First-principles data

Within PBEsol ΔSCF on r2SCAN+rVV10 geometries, a surface O atom (bonded to Si, and to Ru of the adsorbate; 0.3 Å below the adsorbate-free surface's top heavy atom) beside the adsorbed product of the step O-Ru(C5H5)* + H2O + H2O → O-Ru(OH)* + CpH + H2O (earlier: RuCp2 binds at O-H and loses Cp as CpH) on α-cristobalite SiO2 (101) with silanol number αOH = 4.9 nm⁻² (single silanols) (θ = 0.61 nm⁻²) (remark: its lab check passed, but had no case like this; the product may have lower forms) is found to have an O 1s core ionization energy (relative to the vacuum level of the surface with no adsorbate, calibrated using one experimental peak) of 536.55 eV and an O 1s BE shift from the substrate signal of -1.40 eV.

Within r2SCAN ΔSCF on r2SCAN+rVV10 geometries, a surface O atom (bonded to 2 Zr, and to Ti of the adsorbate; 0.1 Å above the adsorbate-free surface's top heavy atom) beside intact adsorbed Ti(NMe2)4 on clean monoclinic ZrO2(-111) slab (θ = 0.75 nm⁻²) (remark: its lab check passed, but had no case like this) is found to have an O 1s core ionization energy (relative to the vacuum level of the surface with no adsorbate, calibrated using one experimental peak) of 534.49 eV, an O 1s BE shift from the substrate signal of -0.66 eV, an initial-state contribution to the substrate-referenced oxygen 1s binding-energy shift of -0.57 eV and a core-hole screening contribution to the O 1s BE shift relative to the substrate signal of -0.09 eV.